compound	space group	system	functional	remark	transverse acoustic velocity vT in polycrystalline form [km s⁻¹]	ΘD (elastic) [K]
rhombohedral LiRuC2O6	R-3, No. 148	-	PBEsol	-	3.342	529.2
orthorhombic CrPt	Pmma, No. 51	in the unit cell of VPt	PBEsol	-	2.872	396.8
YScTe4	C2/m	-	PET-OMAD-S (machine-learned potential)	-	1.990	218.4
monoclinic NiSi2P3	Cm, No. 8	Cm configuration	MACE-MPA-0 (machine-learned potential)	-	3.180	411.8
monoclinic InScGe2O7	C2, No. 5	-	PBEsol	-	3.143	450.4
IrPTe	Pmn21	-	r2SCAN	-	3.113	383.5
monoclinic Ba4ZnAg2Al	Cm, No. 8	-	MACE-MPA-0 (machine-learned potential)	doubtful: it relaxed to a cell whose proportions differ from the given one's by over 8%	1.285	128.8
tetragonal BeCdSnO4	P-42c, No. 112	-	MACE-MPA-0 (machine-learned potential)	-	2.288	317.9
trigonal GeSi4C5	P3m1, No. 156	-	r2SCAN	-	7.100	1057
tetragonal ScPdLiAl	I-4m2, No. 119	-	r2SCAN	-	3.182	419.2
cubic KAcCl4	Fd-3m, No. 227	-	MACE-MPA-0 (machine-learned potential)	-	1.835	191.3
Sc2AsSb	Imma	-	SevenNet-l3i5 (machine-learned potential)	-	2.426	283.9
monoclinic Pb2LaNbO6	C2/m, No. 12	-	PBEsol	-	2.099	283.2
triclinic Mg3HgZn2S6	P1, No. 1	ordered P1 structure with 50% unlike-atom pairs	PET-MAD-S 1.6 (machine-learned potential)	-	2.451	291.7
triclinic Sr4PSbICl	P-1, No. 2	P-1 configuration	SevenNet-l3i5+D3(BJ) (machine-learned potential)	-	1.788	183.0
RuNi6Cu	P4/mmm	-	r2SCAN	-	3.088	460.2